DFT results

r2SCAN gives lithium hexafluoroplatinate(IV) (P4₂/mnm, #136) (at 300 K) a cubic forces at classical thermal displacements percent of harmonic of 18, a four phonon percent of heat carrying phonons scattering of 13 and a tunnelling percent of conductivity of 10.

r2SCAN predicts that K₂B₂S₇ (C2/c, #15) (at 300 K) has a cubic forces at classical thermal displacements percent of harmonic of 16, a four phonon percent of heat carrying phonons scattering of 12 and a tunnelling percent of conductivity of 16.